Calculated properties

the reaction Pt(MeCp)* + O* → Pt(cyclo[C(CH2)CHCHCHCH])* + OH* on Pt(111) / RPBE//rev-vdW-DF2 (remark: this method puts whole depositions too far uphill; an adsorbate's ring lies on the surface, and has nearly left its metal) / reaction energy relative to isolated adsorbed species, without coadsorbate interactions 0.73 eV